{"formula": "single gas-phase pair of neutral Re atoms", "case": "lowest state found, referenced to the free atoms", "xc": "scalar-relativistic PBE0", "remark": "not checked against measurements", "interaction energy (1 Å apart) [eV]": 276.3}
{"formula": "isolated N⁰–Ba⁰ atom pair", "case": "lowest state found, referenced to the free atoms", "xc": "scalar-relativistic CCSD(T)", "remark": "not checked against measurements", "interaction energy (1.2 Å apart) [eV]": 22.80, "interaction energy (1.3 Å apart) [eV]": 12.57, "interaction energy (1.4 Å apart) [eV]": 6.430, "interaction energy (1.5 Å apart) [eV]": 2.755, "interaction energy (1.6 Å apart) [eV]": 0.551, "interaction energy (1.8 Å apart) [eV]": -1.546}
{"formula": "isolated Mg⁰–Y⁰ atom pair", "case": "lowest state found, referenced to the free atoms", "xc": "scalar-relativistic Hartree-Fock", "remark": "not checked against measurements", "interaction energy (0.5 Å apart) [eV]": 981.3, "interaction energy (0.6 Å apart) [eV]": 554.9, "interaction energy (0.7 Å apart) [eV]": 329.5, "interaction energy (0.8 Å apart) [eV]": 210.0, "interaction energy (0.9 Å apart) [eV]": 142.3, "interaction energy (1 Å apart) [eV]": 100.2}
{"formula": "an isolated pair of neutral K and Ge atoms", "case": "lowest electronic state found, relative to the separate atoms", "xc": "scalar-relativistic LDA", "remark": "not checked against measurements", "interaction energy (0.2 Å apart) [eV]": 11215.1, "interaction energy (0.25 Å apart) [eV]": 6847.1, "interaction energy (0.3 Å apart) [eV]": 4423.0, "interaction energy (0.35 Å apart) [eV]": 3015.7, "interaction energy (0.4 Å apart) [eV]": 2155.6, "interaction energy (0.45 Å apart) [eV]": 1582.4}
{"formula": "isolated He⁰–Ag⁰ atom pair", "case": "lowest state found, referenced to the free atoms", "xc": "scalar-relativistic r²SCAN", "remark": "not checked against measurements", "interaction energy (1.3 Å apart) [eV]": 4.671, "interaction energy (1.4 Å apart) [eV]": 3.102, "interaction energy (1.5 Å apart) [eV]": 2.110, "interaction energy (1.6 Å apart) [eV]": 1.471, "interaction energy (1.8 Å apart) [eV]": 0.766, "interaction energy (2 Å apart) [eV]": 0.430}
{"formula": "isolated Si⁰–Ca⁰ atom pair", "case": "lowest state found, referenced to the free atoms", "xc": "scalar-relativistic LDA", "remark": "not checked against measurements", "interaction energy (1.6 Å apart) [eV]": 5.466, "interaction energy (1.8 Å apart) [eV]": 2.027, "interaction energy (2 Å apart) [eV]": 0.313, "interaction energy (2.2 Å apart) [eV]": -0.903, "interaction energy (2.4 Å apart) [eV]": -1.765}
{"formula": "isolated C⁰–P⁰ atom pair", "case": "lowest state found, referenced to the free atoms", "xc": "scalar-relativistic Hartree-Fock", "remark": "not checked against measurements", "interaction energy (0.7 Å apart) [eV]": 99.21, "interaction energy (0.8 Å apart) [eV]": 64.56, "interaction energy (0.9 Å apart) [eV]": 39.04, "interaction energy (1 Å apart) [eV]": 21.62, "interaction energy (1.1 Å apart) [eV]": 10.50, "interaction energy (1.2 Å apart) [eV]": 3.811}
{"formula": "isolated Na⁰–Mo⁰ atom pair", "case": "lowest state found, referenced to the free atoms", "xc": "scalar-relativistic Hartree-Fock", "remark": "not checked against measurements", "interaction energy (1.1 Å apart) [eV]": 61.05, "interaction energy (1.2 Å apart) [eV]": 41.96, "interaction energy (1.3 Å apart) [eV]": 29.21, "interaction energy (1.4 Å apart) [eV]": 20.22, "interaction energy (1.5 Å apart) [eV]": 14.17, "interaction energy (1.6 Å apart) [eV]": 10.09}